Calculated properties

β-Al0.5In0.25Ga1.25O3/β-AlGaO3 heterostructure (substrate: β-Ga2O3(−201)) by a dielectric-dependent hybrid with spin–orbit coupling (remark: this method failed a lab check: barrier for holes) => valence band discontinuity ΔEv (positive if higher in β-Al0.5In0.25Ga1.25O3) 0.349 eV
Te in place of As at the interface of Pt(001) on GaAs(001), 1.56×10¹⁴ per cm² by HSE06 (remark: a coarse k-mesh; a lone dopant may differ; an idealized interface; the same calculation in r2SCAN failed its lab check on Si and Ge) => Schottky barrier height change for electrons relative to the clean interface 0.03 eV
P63/mmc WS2(0001) on R-3 In6WO12(0001) by r²SCAN+rVV10 => ideal work of separation (W_sep) 0.37 J/m², minimum atom–atom distance between film and substrate 3.01 Å, interfacial dipole energy -0.21 eV
Im-3m W(100) on a Pm-3m BaMoO3(100) substrate by r²SCAN+rVV10 => ideal work of separation (W_sep) 3.71 J/m², minimum atom–atom distance between film and substrate 2.06 Å, Φ(W) − Φ(BaMoO3) 1.21 eV
VSe2/TiS3 monolayer contact by r²SCAN+rVV10 => unrelaxed work of separation W_sep 0.306 J/m², vertical separation dz at the interface 3.379 Å, contact work function 5.189 eV, vacuum level shift on adding the 2D layer 0.012 eV
film of P2_1/c Bi2O3(10-1) on Cmc2_1 SrBi2Ta2O9(100) by r²SCAN+rVV10 with HSE06 band edges => valence band discontinuity ΔEv (positive if higher in Bi2O3) 1.24 eV
P4/nmm ThOS(001) on P213 ZrOS(100) by r²SCAN+rVV10 => ideal work of separation (W_sep) 1.61 J/m², minimum atom–atom distance between film and substrate 2.45 Å, interfacial dipole energy -0.95 eV
I41/amd HfSiO4(101) on Fm-3m Cu(100) by r²SCAN+rVV10 (remark: this method missed its lab check) => electronic contribution to the film's out-of-plane dielectric constant 3.77